| crystal | space group | method | result |
|---|---|---|---|
| In3Ga3Sb2P4 | Cm | r2SCAN meta-GGA | hole mass (harmonic mean over directions) 0.162 m_e; highest zone-centre vibration of the computed cell 342.9 cm⁻¹; energy of mixing from InGaP2 and InGaSb2 in the Cm structure 47.56 meV/atom |
| Rb2BeCdAs2 | P-4m2 | r2SCAN meta-GGA | hole mass (harmonic mean over directions) 0.427 m_e |